DFT results

Crystal  System  Method  Remark  Result
isolated neutral K–Ba atom pair  unrestricted formalism, lowest electronic state obtained  scalar-relativistic r²SCAN  spin-contaminated, so the true ground state's may differ  net number of unpaired spins at a separation of 0.3 Å 1; net number of unpaired spins at a separation of 0.35 Å 1; net number of unpaired spins at a separation of 2.2 Å 1; net number of unpaired spins at a separation of 2.4 Å 1; net number of unpaired spins at a separation of 2.6 Å 1; net number of unpaired spins at a separation of 2.8 Å 1
isolated neutral W–Re atom pair  unrestricted formalism, lowest electronic state obtained  scalar-relativistic r²SCAN  -  net number of unpaired spins at a separation of 0.45 Å 1; net number of unpaired spins at a separation of 0.5 Å 1; net number of unpaired spins at a separation of 0.7 Å 3; net number of unpaired spins at a separation of 0.8 Å 3; net number of unpaired spins at a separation of 1.2 Å 1; net number of unpaired spins at a separation of 1.3 Å 1
isolated neutral Ti–In atom pair  unrestricted formalism, lowest electronic state obtained  scalar-relativistic r²SCAN  -  net number of unpaired spins at a separation of 0.7 Å 3; net number of unpaired spins at a separation of 0.8 Å 3; net number of unpaired spins at a separation of 0.9 Å 3; net number of unpaired spins at a separation of 1 Å 3; net number of unpaired spins at a separation of 1.1 Å 5; net number of unpaired spins at a separation of 1.2 Å 5
an isolated pair of neutral Ni and Pb atoms  lowest electronic state found, spin-unrestricted  scalar-relativistic r²SCAN  spin-contaminated, so the true ground state's may differ  net number of unpaired spins at a separation of 2.2 Å 0.00
isolated neutral Sc–Zr atom pair  unrestricted formalism, lowest electronic state obtained  scalar-relativistic r²SCAN  -  net number of unpaired spins at a separation of 2 Å 1
an isolated pair of neutral Sr and La atoms  lowest electronic state found, spin-unrestricted  scalar-relativistic r²SCAN  -  net number of unpaired spins at a separation of 0.35 Å 1; net number of unpaired spins at a separation of 0.4 Å 1; net number of unpaired spins at a separation of 0.45 Å 1; net number of unpaired spins at a separation of 0.5 Å 1; net number of unpaired spins at a separation of 0.6 Å 3; net number of unpaired spins at a separation of 0.7 Å 3
an isolated pair of neutral Na and Y atoms  lowest electronic state found, spin-unrestricted  scalar-relativistic r²SCAN  -  net number of unpaired spins at a separation of 1.5 Å 2; net number of unpaired spins at a separation of 1.6 Å 2; net number of unpaired spins at a separation of 1.8 Å 2; net number of unpaired spins at a separation of 2 Å 2; net number of unpaired spins at a separation of 2.2 Å 2; net number of unpaired spins at a separation of 2.4 Å 2
isolated neutral Ga–Tl atom pair  unrestricted formalism, lowest electronic state obtained  scalar-relativistic Hartree-Fock  unlike r2SCAN's  net number of unpaired spins at a separation of 0.4 Å 0.00
an isolated pair of neutral Si and Ir atoms  lowest electronic state found, spin-unrestricted  scalar-relativistic LDA  unlike r2SCAN's  net number of unpaired spins at a separation of 0.9 Å 1
isolated neutral Ir–Bi atom pair  unrestricted formalism, lowest electronic state obtained  scalar-relativistic LDA  unlike r2SCAN's  net number of unpaired spins at a separation of 0.5 Å 2; net number of unpaired spins at a separation of 2.4 Å 0.00
an isolated pair of neutral O and Mo atoms  lowest electronic state found, spin-unrestricted  scalar-relativistic PBE0  unlike r2SCAN's  net number of unpaired spins at a separation of 0.15 Å 0.00; net number of unpaired spins at a separation of 1.5 Å 2
isolated neutral Sc–Hg atom pair  unrestricted formalism, lowest electronic state obtained  scalar-relativistic r²SCAN  -  net number of unpaired spins at a separation of 0.3 Å 3; net number of unpaired spins at a separation of 0.35 Å 1; net number of unpaired spins at a separation of 0.4 Å 1; net number of unpaired spins at a separation of 0.45 Å 1; net number of unpaired spins at a separation of 0.5 Å 3; net number of unpaired spins at a separation of 0.6 Å 5
an isolated pair of neutral Li and Ga atoms  lowest electronic state found, spin-unrestricted  scalar-relativistic r²SCAN  -  net number of unpaired spins at a separation of 1.3 Å 2; net number of unpaired spins at a separation of 1.4 Å 2; net number of unpaired spins at a separation of 1.5 Å 2; net number of unpaired spins at a separation of 1.6 Å 2; net number of unpaired spins at a separation of 1.8 Å 2; net number of unpaired spins at a separation of 2 Å 2
isolated neutral Rb–La atom pair  unrestricted formalism, lowest electronic state obtained  scalar-relativistic ωB97M-V  unlike r2SCAN's  net number of unpaired spins at a separation of 0.6 Å 2; net number of unpaired spins at a separation of 1.2 Å 0.00; net number of unpaired spins at a separation of 1.3 Å 0.00; net number of unpaired spins at a separation of 1.5 Å 2; net number of unpaired spins at a separation of 1.6 Å 2
an isolated pair of neutral Y and Ru atoms  lowest electronic state found, spin-unrestricted  scalar-relativistic ωB97M-V  unlike r2SCAN's  net number of unpaired spins at a separation of 0.4 Å 3; net number of unpaired spins at a separation of 0.45 Å 1
an isolated pair of neutral K and Ti atoms  lowest electronic state found, spin-unrestricted  scalar-relativistic r²SCAN  -  net number of unpaired spins at a separation of 1.8 Å 3; net number of unpaired spins at a separation of 2 Å 3; net number of unpaired spins at a separation of 2.2 Å 3; net number of unpaired spins at a separation of 2.4 Å 3; net number of unpaired spins at a separation of 2.6 Å 3; net number of unpaired spins at a separation of 2.8 Å 3
isolated neutral Mo–Os atom pair  unrestricted formalism, lowest electronic state obtained  scalar-relativistic ωB97M-V  unlike r2SCAN's  net number of unpaired spins at a separation of 0.6 Å 2; net number of unpaired spins at a separation of 1.2 Å 2
an isolated pair of neutral C and Lu atoms  lowest electronic state found, spin-unrestricted  scalar-relativistic Hartree-Fock  unlike r2SCAN's  net number of unpaired spins at a separation of 0.25 Å 3; net number of unpaired spins at a separation of 1.6 Å 3
isolated neutral Ne–V atom pair  unrestricted formalism, lowest electronic state obtained  scalar-relativistic PBE0  unlike r2SCAN's  net number of unpaired spins at a separation of 1.3 Å 3; net number of unpaired spins at a separation of 1.4 Å 3
isolated neutral K–Ge atom pair  unrestricted formalism, lowest electronic state obtained  scalar-relativistic r²SCAN  -  net number of unpaired spins at a separation of 0.5 Å 3; net number of unpaired spins at a separation of 0.6 Å 3; net number of unpaired spins at a separation of 0.7 Å 3; net number of unpaired spins at a separation of 0.8 Å 3; net number of unpaired spins at a separation of 0.9 Å 1; net number of unpaired spins at a separation of 1 Å 1
an isolated pair of neutral C and Kr atoms  lowest electronic state found, spin-unrestricted  scalar-relativistic MP2  unlike r2SCAN's  net number of unpaired spins at a separation of 0.3 Å 0.00; net number of unpaired spins at a separation of 0.45 Å 0.00; net number of unpaired spins at a separation of 0.5 Å 0.00
an isolated pair of neutral As and Re atoms  lowest electronic state found, spin-unrestricted  scalar-relativistic r²SCAN  spin-contaminated, so the true ground state's may differ  net number of unpaired spins at a separation of 1.4 Å 0.00; net number of unpaired spins at a separation of 1.5 Å 0.00; net number of unpaired spins at a separation of 1.6 Å 0.00; net number of unpaired spins at a separation of 1.8 Å 0.00; net number of unpaired spins at a separation of 2.2 Å 2
isolated neutral Cr–As atom pair  unrestricted formalism, lowest electronic state obtained  scalar-relativistic r²SCAN  spin-contaminated, so the true ground state's may differ  net number of unpaired spins at a separation of 1.1 Å 1; net number of unpaired spins at a separation of 1.8 Å 3; net number of unpaired spins at a separation of 2 Å 3; net number of unpaired spins at a separation of 2.2 Å 3
isolated neutral N–P atom pair  unrestricted formalism, lowest electronic state obtained  scalar-relativistic Hartree-Fock  unlike r2SCAN's  net number of unpaired spins at a separation of 0.8 Å 2
isolated neutral V–In atom pair  unrestricted formalism, lowest electronic state obtained  scalar-relativistic PBE0  unlike r2SCAN's  net number of unpaired spins at a separation of 0.45 Å 0.00; net number of unpaired spins at a separation of 1.1 Å 2; net number of unpaired spins at a separation of 1.2 Å 2; net number of unpaired spins at a separation of 1.3 Å 2; net number of unpaired spins at a separation of 1.6 Å 6
an isolated pair of neutral He and B atoms  lowest electronic state found, spin-unrestricted  scalar-relativistic r²SCAN  -  net number of unpaired spins at a separation of 2 Å 1; net number of unpaired spins at a separation of 2.2 Å 1; net number of unpaired spins at a separation of 2.4 Å 1; net number of unpaired spins at a separation of 2.6 Å 1
isolated neutral Ni–Tl atom pair  unrestricted formalism, lowest electronic state obtained  scalar-relativistic r²SCAN  -  net number of unpaired spins at a separation of 0.35 Å 3; net number of unpaired spins at a separation of 0.4 Å 3; net number of unpaired spins at a separation of 0.45 Å 1; net number of unpaired spins at a separation of 0.5 Å 1; net number of unpaired spins at a separation of 0.6 Å 1; net number of unpaired spins at a separation of 0.7 Å 1
an isolated pair of neutral F and Bi atoms  lowest electronic state found, spin-unrestricted  scalar-relativistic r²SCAN  -  net number of unpaired spins at a separation of 1.3 Å 2; net number of unpaired spins at a separation of 1.4 Å 2; net number of unpaired spins at a separation of 1.5 Å 2; net number of unpaired spins at a separation of 1.6 Å 2; net number of unpaired spins at a separation of 1.8 Å 2
isolated neutral Cl–Ba atom pair  unrestricted formalism, lowest electronic state obtained  scalar-relativistic PBE0  unlike r2SCAN's  net number of unpaired spins at a separation of 1.3 Å 1
isolated neutral Be–Cu atom pair  unrestricted formalism, lowest electronic state obtained  scalar-relativistic LDA  unlike r2SCAN's  net number of unpaired spins at a separation of 0.6 Å 1
isolated neutral Al–Rb atom pair  unrestricted formalism, lowest electronic state obtained  scalar-relativistic PBE0  unlike r2SCAN's  net number of unpaired spins at a separation of 0.25 Å 0.00; net number of unpaired spins at a separation of 0.7 Å 2; net number of unpaired spins at a separation of 0.8 Å 2
isolated neutral Co–Tl atom pair  unrestricted formalism, lowest electronic state obtained  scalar-relativistic LDA  unlike r2SCAN's  net number of unpaired spins at a separation of 0.4 Å 0.00; net number of unpaired spins at a separation of 0.8 Å 0.00; net number of unpaired spins at a separation of 1.2 Å 0.00; net number of unpaired spins at a separation of 1.6 Å 0.00